Simulation summary

crystal; space group; theory; result
Mn2CoSb; Imm2; r²SCAN + spin-orbit coupling; "MAE/V 0.53 MJ/m³; magnetocrystalline anisotropy (MCA) 0.067 meV per magnetic atom"
fergusonite GdTaO4; C2/c; r²SCAN + spin-orbit coupling; "MAE/V 0.062 MJ/m³; magnetocrystalline anisotropy (MCA) 0.030 meV per magnetic atom"
Fe3Ni2Pd; Cmmm; r²SCAN + spin-orbit coupling; "MAE/V 0.38 MJ/m³; magnetocrystalline anisotropy (MCA) 0.034 meV per magnetic atom; μ₀H_a 0.57 T; κ (magnetic hardness) 0.41; BH_max limit 507 kJ/m³"
Mn2FeRh3; P4/mmm; r²SCAN + spin-orbit coupling; "MAE/V -0.28 MJ/m³; magnetocrystalline anisotropy (MCA) -0.048 meV per magnetic atom"
PbGdCuSe3; Cmcm; r²SCAN + spin-orbit coupling; "MAE/V 0.036 MJ/m³; magnetocrystalline anisotropy (MCA) 0.032 meV per magnetic atom"
CuCrO2; R-3m; r²SCAN + spin-orbit coupling; "MAE/V 0.073 MJ/m³; magnetocrystalline anisotropy (MCA) 0.020 meV per magnetic atom"
Ni3Sn-type Ni3In; -; r²SCAN + spin-orbit coupling; "MAE/V 0.42 MJ/m³; magnetocrystalline anisotropy (MCA) 0.044 meV per magnetic atom"
MnGa2S4; I-4; r²SCAN + spin-orbit coupling; "MAE/V 0.0051 MJ/m³; magnetocrystalline anisotropy (MCA) 0.0049 meV per magnetic atom"
MnCl2·2H2O; C2/m; r²SCAN + spin-orbit coupling; "MAE/V 0.13 MJ/m³; magnetocrystalline anisotropy (MCA) 0.096 meV per magnetic atom"
Fe5Co3; Pmmm; r²SCAN + spin-orbit coupling; "MAE/V 0.036 MJ/m³; magnetocrystalline anisotropy (MCA) 0.0026 meV per magnetic atom; μ₀H_a 0.037 T; κ (magnetic hardness) 0.09; BH_max limit 71 kJ/m³"
Mn2CoGe; Imm2; r²SCAN + spin-orbit coupling; "MAE/V 0.27 MJ/m³; magnetocrystalline anisotropy (MCA) 0.030 meV per magnetic atom"
Nb2FeIn; P4/mmm; r²SCAN + spin-orbit coupling; "MAE/V 0.20 MJ/m³; magnetocrystalline anisotropy (MCA) 0.083 meV per magnetic atom"
Rb2MnI2Cl4; I4/mmm; r²SCAN + spin-orbit coupling; "MAE/V 0.57 MJ/m³; magnetocrystalline anisotropy (MCA) 0.98 meV per magnetic atom"
V3RhIr2; P4/mmm; r²SCAN + spin-orbit coupling; "MAE/V -0.032 MJ/m³; magnetocrystalline anisotropy (MCA) -0.0082 meV per magnetic atom"
Ni14RhCu; Amm2; r²SCAN + spin-orbit coupling; "MAE/V 0.026 MJ/m³; magnetocrystalline anisotropy (MCA) 0.0018 meV per magnetic atom"
HfCo4As2; P42/mnm; r²SCAN + spin-orbit coupling; "MAE/V 0.77 MJ/m³; magnetocrystalline anisotropy (MCA) 0.11 meV per magnetic atom"